First-principles data

Nb5Al3B [P63/mcm, no. 193], compare: mixture by PBEsol against the same mixture -> energy above the competing phase assemblage at the GGA-PBEsol level 28 meV atom⁻¹
Zn2BeCrN4 [I-4, no. 82], compare: mixture by PBEsol against the same mixture -> energy above the competing phase assemblage at the GGA-PBEsol level 26 meV atom⁻¹
Mo2GaC MAX phase, compare: mixture by PBEsol against the same mixture -> energy above the competing phase assemblage at the GGA-PBEsol level 17 meV atom⁻¹
SrSe7O15 [Pm, no. 6], compare: mixture by PBEsol against the same mixture -> energy above the competing phase assemblage at the GGA-PBEsol level 52 meV atom⁻¹
double perovskite Ba2ScNbO6 [Fm-3m, no. 225], compare: mixture by PBEsol against the same mixture -> energy above the competing phase assemblage at the GGA-PBEsol level -83 meV atom⁻¹
Cs4SrCl6 [R-3c, no. 167], compare: mixture by PBEsol against the same mixture -> energy above the competing phase assemblage at the GGA-PBEsol level -16 meV atom⁻¹
Li2AgF6 [P42/mnm], compare: mixture by PBEsol against the same mixture -> energy above the competing phase assemblage at the GGA-PBEsol level 0.0 meV atom⁻¹
CsInTe3 [P21/c, no. 14], compare: mixture by PBEsol against the same mixture -> energy above the competing phase assemblage at the GGA-PBEsol level 31 meV atom⁻¹
ZrOsP [P-62m], compare: mixture by PBEsol against the same mixture -> energy above the competing phase assemblage at the GGA-PBEsol level -22 meV atom⁻¹
Ta3WC3 [R3m, no. 160], compare: mixture by PBEsol against the same mixture -> energy above the competing phase assemblage at the GGA-PBEsol level 21 meV atom⁻¹
LiTl2GaF6 [Fm-3m, no. 225], compare: mixture by PBEsol against the same mixture -> energy above the competing phase assemblage at the GGA-PBEsol level -1 meV atom⁻¹
Ta3ReS6 [P6322], compare: mixture by PBEsol against the same mixture -> energy above the competing phase assemblage at the GGA-PBEsol level 34 meV atom⁻¹
WMoTe4 [Pmma, no. 51], compare: mixture by PBEsol against the same mixture -> energy above the competing phase assemblage at the GGA-PBEsol level 8 meV atom⁻¹
Co4ZnAl3 [Im-3m, no. 229], compare: mixture by PBEsol against the same mixture -> energy above the competing phase assemblage at the GGA-PBEsol level 7 meV atom⁻¹
Ba2Fe(CN)6 [P-3], compare: mixture by PBEsol against the same mixture -> energy above the competing phase assemblage at the GGA-PBEsol level 139 meV atom⁻¹
K2Be5C3N8 [Pmm2], compare: mixture by PBEsol against the same mixture -> energy above the competing phase assemblage at the GGA-PBEsol level 6 meV atom⁻¹
Cu3ScAl4O12 [Im-3, no. 204], compare: mixture by PBEsol against the same mixture -> energy above the competing phase assemblage at the GGA-PBEsol level 36 meV atom⁻¹
Ho4OsZn3 [Im-3m, no. 229], compare: mixture by PBEsol against the same mixture -> energy above the competing phase assemblage at the GGA-PBEsol level 34 meV atom⁻¹
Cs2PdBr3Cl [Amm2], compare: mixture by PBEsol against the same mixture -> energy above the competing phase assemblage at the GGA-PBEsol level -19 meV atom⁻¹
rock-salt NbC [Fm-3m, no. 225], compare: mixture by PBEsol against the same mixture -> energy above the competing phase assemblage at the GGA-PBEsol level 10 meV atom⁻¹
Na13Ca2U2P3 [R-3m, no. 166], compare: mixture by PBEsol against the same mixture -> energy above the competing phase assemblage at the GGA-PBEsol level 48 meV atom⁻¹
ZrTa2ReOs2 [P4/mmm], compare: mixture by PBEsol against the same mixture -> energy above the competing phase assemblage at the GGA-PBEsol level 24 meV atom⁻¹
dehydroxylated pyrophyllite (Al2Si4O11) [P-1], compare: mixture by PBEsol against the same mixture -> energy above the competing phase assemblage at the GGA-PBEsol level 36 meV atom⁻¹
Na5ScO2F4 [P-3m1, no. 164], compare: mixture by PBEsol against the same mixture -> energy above the competing phase assemblage at the GGA-PBEsol level 5 meV atom⁻¹
SrNi5Sb3 [Cmcm, no. 63], compare: mixture by PBEsol against the same mixture -> energy above the competing phase assemblage at the GGA-PBEsol level -17 meV atom⁻¹
Ca2(OH)4·3H2O [C2, no. 5], compare: mixture by PBEsol against the same mixture -> energy above the competing phase assemblage at the GGA-PBEsol level 5 meV atom⁻¹
Rb2CoS3 [C2/m], compare: mixture by PBEsol against the same mixture -> energy above the competing phase assemblage at the GGA-PBEsol level 80 meV atom⁻¹
KNa2Sb [Fm-3m, no. 225], compare: mixture by PBEsol against the same mixture -> energy above the competing phase assemblage at the GGA-PBEsol level -6 meV atom⁻¹
TaFeAs [Pnma], compare: mixture by PBEsol against the same mixture -> energy above the competing phase assemblage at the GGA-PBEsol level -75 meV atom⁻¹
Li4Pt3O8 [R-3m, no. 166], compare: mixture by PBEsol against the same mixture -> energy above the competing phase assemblage at the GGA-PBEsol level 38 meV atom⁻¹
LaZn2Ga2 [I4/mmm, no. 139], compare: mixture by PBEsol against the same mixture -> energy above the competing phase assemblage at the GGA-PBEsol level -21 meV atom⁻¹
PmMg14SnBi9 [P-1, no. 2], compare: mixture by PBEsol against the same mixture -> energy above the competing phase assemblage at the GGA-PBEsol level 41 meV atom⁻¹